the gas-phase reaction Mo(cyclo[CH2CHCHCHCHCHCH])(CO)2 + Si(OH)2(OSiH3)2 → MoH(cyclo[CH2CHCHCHCHCHCH])(OSi(OH)(OSiH3)2)(CO)2 (second reactant: a molecular model of a geminal silanol; surface modeled: silica) was studied in ωB97M-V//ωB97X-D3(BJ) (remark: not checked against measurements), where its Δ‡H at 298 K (singlet PES, referenced to separated reactants) equals -11.9 kJ mol⁻¹.
Within ωB97M-V//ωB97X-D3(BJ), the gas-phase reaction Al(C2H5)I2 + HI → AlI3 + C2H6 (remark: this method missed its lab check on activation energies) is found to have a Δ‡H at 298 K (singlet PES, referenced to separated reactants) of 20.6 kJ mol⁻¹.
the gas-phase protolysis Rh(CH2CHCHCH2)Cp + CH3CH2OH → Rh(CH2CHCHCH2)(CH3CH2O) + CpH was studied in ωB97M-V//ωB97X-D3(BJ) (remark: this method missed its lab check on activation energies; the saddle lies below the separated products), where its Δ‡H at 298 K (singlet PES, referenced to separated reactants) equals 135.1 kJ mol⁻¹.
Within PBE0-D3(BJ)//ωB97X-D3(BJ), the gas-phase reaction B(CH3)3 + HI → BI(CH3)2 + CH4 (remark: the same calculation in ωB97M-V missed its lab check on activation energies) is found to have a Δ‡H at 298 K (singlet PES, referenced to separated reactants) of 46.8 kJ mol⁻¹.